At the PET-OMAD-S (machine-learned potential) level, a phosphorus-for-tellurium substitution (site 1 of 2) in NbMo$_{3}$Se$_{6}$Te$_{2}$ (P3m1, trigonal) (1 of 8 replaced) (remark: doubtful: it includes the strain energy of another functional's geometry) shows a substitution energy E$_{sub}$ of 0.0 eV. Measurements on Mn3Ga (tetragonal D0_22, I4/mmm) find a saturation moment per atom of 0.25 μB (approximate value). At the r²SCAN level, Mn$_{3}$Ga (P6$_{3}$/mmc, hexagonal) (remark: not the ground state; doubtful: the cells may be in different spin or electronic states, so their differences needn't come from the stated change) shows a net magnetization of 1.6 Bohr magnetons per atom. According to GGA-PBEsol, P substituting for N (next to 2 Ga and 2 In) in InGa4N5 (Imm2) (1 in 15) has a substitution energy E$_{sub}$ of 1.8 eV. According to BEEF-vdW, a (100)-oriented surface of MoFePtNi (I-4m2, tetragonal) (7.2 Å thin film) (remark: doubtful) has a net magnetization of 0.5 Bohr magnetons per atom. According to GGA-PBEsol, a (110)-oriented surface of ordered Mg$_{0.5}$Zn$_{0.5}$La (P4/mmm, tetragonal) (10.7 Å thin film) has a specific surface energy of 0.9 J m-2. According to r²SCAN+rVV10, H$_{4}$MnPO$_{5}$F (P-1, triclinic) has a maximum atom-resolved spin moment of 4.426 μ_B. At the HSE06 level, a (100)-oriented surface of RbAuS$_{2}$ (Cmcm, orthorhombic) (11.4 Å thin film) shows an ionization potential of 4.9 eV. According to MS1, an indium-for-silver substitution in AgSn$_{5}$ (Fmmm, orthorhombic) (1 of 4 replaced) has a mean density of states in a window of roughly ±0.4 eV centred on E$_{F}$ of 0.466 states/eV per atom. At the r²SCAN level, Sr substituting for Mo in A15 Mo3Ge (Pm-3n) (1 in 24) shows a mean density of states in a window of roughly ±0.4 eV centred on E$_{F}$ of 0.494 states/eV per atom. According to r²SCAN+D3(BJ), Sb$_{6}$S$_{2}$Se$_{2}$Te$_{5}$ (C2/m, monoclinic) has a mean spacing of neighbouring layers of 10.17 Å. At the HISS+SOC level, Zr$_{2}$MoSi$_{6}$ (C222, orthorhombic) shows a mean density of states in a window of roughly ±0.2 eV centred on E$_{F}$ of 0.193 states/eV per atom. According to HSE06, an arsenic-for-phosphorus substitution in a sheet of GeP (germanium phosphide) (1 of 18 replaced) has an ionization potential of 6.0 eV. According to PBEsol+U, a bismuth-for-plutonium substitution in Rb$_{2}$PuCl$_{6}$ (P-3m1, trigonal) (25% Bi substitution) (remark: doubtful: the moment doesn't fit the electron count, so bands are partly filled on this k-mesh) has a total spin magnetic moment of the cell of 12.49 μ_B and a maximum atom-resolved spin moment of 3.972 μ_B. At the r²SCAN level, a lanthanum-for-strontium substitution in Sr$_{2}$TiRuO$_{6}$ (Fm-3m, cubic) (1 of 8 replaced) shows a substitution energy E$_{sub}$ of -1.8 eV. According to r²SCAN, a (11-20)-oriented surface of ordered Zr$_{0.5}$Ti$_{0.5}$B$_{2}$ (P6/mmm, hexagonal) (7.7 Å thin film) has a specific surface energy of 3.8 J m-2. According to HISS, an arsenic-for-oxygen substitution (site 2 of 2) in BeH$_{2}$O$_{2}$ (P2$_{1}$2$_{1}$2$_{1}$, orthorhombic) (1 of 16 replaced) has a theoretical largest gap near E$_{F}$ of 2.592 eV, a theoretical energy of the lowest unoccupied state relative to the highest occupied state of 2.592 eV and a total spin magnetic moment of the cell of 1 μ_B.